Calculated properties

| crystal | symmetry | theory | optical reflectivity R at 450 nm [%] | optical reflectivity R at 550 nm [%] | optical reflectivity R at 633 nm [%] | optical reflectivity R at 650 nm [%] |
|---|---|---|---|---|---|---|
| Cu6AuGa2 | #71 | r²SCAN | 57 | 69 | 79 | 80 |
| YTiAs2 | #166 | r²SCAN | 43 | 43 | 39 | 39 |
| Zr2MoAl3 | #166 | r²SCAN | 51 | 50 | 55 | 56 |
| TiTaWRh | #99 | r²SCAN | 57 | 62 | 67 | 67 |
| TaIr | #51 | r²SCAN | 51 | 51 | 51 | 51 |
| Nb4Mo11B20 | #71 | r²SCAN | 53 | 63 | 70 | 71 |
| TaNb2W5 | I4/mmm | r²SCAN | 52 | 52 | 59 | 61 |
| CuCoS4 | P2/m | r²SCAN | 31 | 26 | 22 | 21 |
| K3AgSe4 | Immm | r²SCAN+rVV10 | 17 | 9 | 15 | 16 |
| Mn3Si | Fm-3m | r²SCAN | 52 | 45 | 42 | 42 |
| RhZnGa | #47 | r²SCAN | 32 | 50 | 61 | 62 |
| KSn2P2 | #166 | r²SCAN+rVV10 | 38 | 38 | 33 | 33 |